DFT results

[r2SCAN+D3(BJ)-ATM] ordered Hf0.5Ti0.5In0.5Al0.5 (P4mm, no. 99), niobium incorporated on the hafnium sublattice (Nb(Hf)), 1 of 8 replaced: DOS near EF (about ±0.4 eV) = 0.668 states/eV per atom
[GGA-PBEsol] TiIrCo6 (P4/mmm, no. 123), platinum incorporated on the iridium sublattice (Pt(Ir)), 1 of 4 replaced: DOS near EF (about ±0.4 eV) = 1.422 states/eV per atom, spin polarization ratio near the Fermi energy = -12.45 %, net spin magnetic moment per cell = 22.36 μB, max. atomic spin moment ms = 1.092 μB
[vdW-DF2] LaZn5Ga7 (C2, no. 5), neutral vacancy on the gallium sublattice (V(Ga)) (next to 5 Ga, 2 La and 5 Zn), 26-atom supercell: DOS near EF (about ±0.4 eV) = 0.366 states/eV per atom
[GGA-PBEsol] HfMoGe (P31m, no. 157), scandium incorporated on the hafnium sublattice (Sc(Hf)), 1 of 9 replaced: DOS near EF (about ±0.4 eV) = 0.880 states/eV per atom
[r²SCAN] UPTe (I4/mmm), As substituting for P, 1 in 10: DOS near EF (about ±0.4 eV) = 0.773 states/eV per atom, spin polarization ratio near the Fermi energy = 65.98 %, net spin magnetic moment per cell = 19.33 μB, max. atomic spin moment ms = 2.037 μB
[r²SCAN] Au4GeSb3 (Pm-3m, no. 221), nickel incorporated on the gold sublattice (Ni(Au)) (next to 6 Sb), 1 of 16 replaced: DOS near EF (about ±0.4 eV) = 0.403 states/eV per atom
[GGA-PBEsol] ordered Zr0.5Ti1.5N (Amm2, no. 38), neutral vacancy on the titanium sublattice (V(Ti)) (site 2 of 2), 24-atom supercell: DOS near EF (about ±0.4 eV) = 0.628 states/eV per atom
[GGA-PBEsol] Sc4Pt2PdAg (R-3m, no. 166), neutral platinum-on-palladium antisite (Pt(Pd)), 32-atom supercell: DOS near EF (about ±0.4 eV) = 0.710 states/eV per atom